DFT results

| crystal | case | method | remark | log10 of the first-order pre-exponential factor for reaction of the adsorbed species in s⁻¹ at 250 °C | log10 of the first-order rate constant for reaction of the adsorbed species, in s⁻¹, at 250 °C |
|---|---|---|---|---|---|
| a-SiO₂ with a surface OH coverage of 4.1 per nm² | reaction O-H* + HfCp(NMe2)3 → O-Hf(C5H5)(NMe2)2* + HNMe2 (HfCp(NMe2)3 = (cyclopentadienyl)tris(dimethylamido)hafnium) at a full inhibitor layer of methanesulfonic acid (bound by MeSO3H + OH* → CH3SO3* + H2O; 3.4 per nm²), 1.45 nm² slab cell, gas phase at 10 Pa | transition-state theory on r²SCAN+rVV10 | not checked against measurements; from a constrained structure, not a true saddle; one patch of a glass that a learned potential made; the slab has a lower form; with estimated vibrations | 10.2 | -11.1 |
| bare Ru(0001) | reaction [C4H9S]* + HfCp(NMe2)3 → NMe2* + [C4H9S]Hf(C5H5)(NMe2)2 (HfCp(NMe2)3 = (cyclopentadienyl)tris(dimethylamido)hafnium) at a full inhibitor layer of butanethiol (bound by BuSH → C4H9S* + ½ H2; 5.7 per nm²), less one molecule per cell,, 1.57 nm² cell, gas at 10 Pa | transition-state theory on r²SCAN+rVV10 | not checked against measurements; from a constrained structure, not a true saddle; with estimated vibrations | 8.4 | -38.5 |